1. ordered Hg₀.₅Cd₀.₅O (C2/m): r2SCAN+rVV10 formation enthalpy -0.89 eV/atom
2. Ba₄Ir₂NaO₁₂Y (R-3m): r2SCAN formation enthalpy -2.36 eV/atom
3. CrNi₃O₁₄Si₂Th₈ (Amm2): r2SCAN formation enthalpy -3.24 eV/atom
4. Cs₂Cm₂O₅ (P-1): r2SCAN formation enthalpy -2.44 eV/atom
5. Ru4C (P-3m1): r2SCAN formation enthalpy 0.13 eV/atom
6. Mn₃Ni₂O₈ (C2/m): r2SCAN formation enthalpy -1.76 eV/atom
7. Ni₂Pd₁₁Sn₃ (P4/mmm): PBEsol formation enthalpy -0.37 eV/atom
8. Fe₄Rh₃Ru₅Sn₄ (P-43m): r2SCAN formation enthalpy -0.23 eV/atom
9. ordered GaAs₀.₈P₀.₂ (P2₁): r2SCAN+rVV10 formation enthalpy -0.44 eV/atom
10. BiTe₂Tl (R-3m): r2SCAN+rVV10 formation enthalpy -0.34 eV/atom
11. Cu2MgO3 (Pmmn): r2SCAN formation enthalpy -1.47 eV/atom
12. Cs₂Sb₂Te₅Zn (P2₁/m): HSEsol formation enthalpy -0.59 eV/atom